When a Nb dopant on a vanadium site (Nb_V) in orthorhombic TiVGe4 (space group #22) (1 out of 6) is calculated with r²SCAN, the N(E) within ~0.4 eV of EF is 0.418 states/eV per atom.
When a neutral Sc-on-Y antisite (ScY) in tetragonal YScN2 (space group #123) (32-atom supercell, elemental reference states) is calculated with r²SCAN, the E_f is -0.50 eV.
When the (010) surface of NbW (space group Cmmm) (6.8 Å film) is calculated with GGA-PBEsol, the work function φ is 4.98 eV.
We ran LDA on Ge2SeS3 (space group P1) (remark: doubtful: it includes the strain energy of another functional's geometry) and found that its formation enthalpy is -0.35 eV atom⁻¹.
When an In dopant on an Y site (InY) in cubic YF3 (yttrium(III) fluoride) (space group #221) (1 out of 8) is calculated with r²SCAN, the cell length a is 4.325 Å, the average distance from the dopant site to its 6 nearest neighbors is 2.107 Å and the relative change in volume per atom is -1.690 %.
We ran GGA-PBEsol on a Cd dopant on a Na site (CdNa) in tetragonal Na2BaNBr (space group #123) (12.5% Cd substitution) and found that its c lattice constant is 5.552 Å, its average distance from the dopant site to its 2 nearest neighbors is 2.079 Å and its relative change in volume per atom is 0.333 %.
We ran r²SCAN on the (10-10) surface of C14 TaCo2 (space group P63/mmc) (12.2 Å film) and found that its mean nearest-neighbor separation is 2.437 Å, its extent of the slab's atomic coordinates along the surface normal is 10.95 Å and its closest atom–atom distance is 2.232 Å.
When a sheet of ScVAs2Cl2 (space group Pm) (1 layer) is calculated with PBE+D3(BJ) (remark: doubtful), the work function φ is 5.02 eV.
When rhombohedral KBiO3 (potassium bismuthate) (space group #167) is calculated with PBEsol+D3, the highest Γ-point phonon frequency of the simulation cell is 593.8 cm-1.
When the (0001) surface of CoAlO3 (space group R-3) (12.9 Å film) is calculated with GGA-PBEsol, the theoretical E_gap is 0.77 eV.
When orthorhombic ZrPtSi2 (space group #31) is calculated with r²SCAN, the V/N is 15.7 Å³/atom.
We ran SevenNet-l3i5 (machine-learned potential) on Ga3NPAs (space group P3m1) and found that its formation enthalpy is -0.17 eV atom⁻¹.
We ran GGA-PBEsol on the trigonal HfNb2CN2(10-10) surface (space group #164) (10.9 Å thin film) and found that its mean nearest-neighbor separation is 2.101 Å, its extent of the slab's atomic coordinates along the surface normal is 9.546 Å and its closest atom–atom distance is 2.006 Å.
When undoped BaTiO3 (Pm-3m) is measured, the band gap is 3.41 eV (thermal gap from high-temperature equilibrium conductivity (above 600 C), conductivity minimum vs PO2). When a Zr dopant on a Ti site (ZrTi) in cubic barium metatitanate (space group #221) (1 out of 8) is calculated with GGA-PBEsol, the theoretical maximum gap around the Fermi energy is 1.786 eV and the theoretical highest occupied to lowest unoccupied eigenvalue gap is 1.786 eV.
When the (100) surface of AlB2N3 (space group I-4m2) (4.1 Å film) is calculated with GGA-PBEsol, the EA is 5.27 eV.
When the monoclinic Co2Al3(100) surface (space group #12) (7.4 Å thin film) is calculated with r²SCAN (remark: doubtful: it includes the strain energy of another functional's geometry), the surface formation energy is 1.11 J m-2.